Simulation summary

At the r2SCAN+U level, Mn3Fe2Ti(PO4)6 (space group P1) shows a magnetization M of 0.31 μB per atom. At the DFT (r2SCAN) level, Cu3Y5 (space group P4/mmm) shows a magnetization M of 0.00 μB per atom. At the DFT (r2SCAN) level, NaPuO5P (space group C2/c) shows a magnetization M of 0.50 μB per atom. At the r2SCAN+U level, V4CoNiO12 (space group P1) shows a magnetization M of 0.28 μB per atom. At the DFT (r2SCAN) level, Mn3Co2S8 (space group C2/m) shows a magnetization M of 0.00 μB per atom. At the DFT (r2SCAN) level, Pt5Fe2Ge (space group Pbam) shows a magnetization M of 0.00 μB per atom. At the r2SCAN+U level, TaMnBa2O6 (space group I4/mmm) shows a magnetization M of 0.00 μB per atom. At the DFT (r2SCAN) level, PdTlCsF6 (space group Imma) shows a magnetization M of 0.00 μB per atom. At the DFT (r2SCAN) level, AlGa2Ir2CoTi3 (space group Amm2) shows a magnetization M of 0.00 μB per atom. At the r2SCAN+U+rVV10 level, Tl2VCl5 (space group P4/mmm) shows a magnetization M of 0.00 μB per atom. At the DFT (r2SCAN) level, MgScLa2 (space group P4mm) shows a magnetization M of 0.00 μB per atom. According to DFT (r2SCAN), PuTl6O12 (space group R-3) has a magnetization M of 0.06 μB per atom. At the DFT (r2SCAN) level, YSc2Zn2 (space group Cmcm) shows a magnetization M of 0.00 μB per atom. At the DFT (r2SCAN) level, Zr5Fe2Pt (space group I4/mcm) shows a magnetization M of 0.00 μB per atom. According to DFT (r2SCAN), Fe3Ti (space group Fm-3m) has a magnetization M of 1.35 μB per atom. According to r2SCAN+U, CoNaKO3 (space group C2/c) has a magnetization M of 0.00 μB per atom.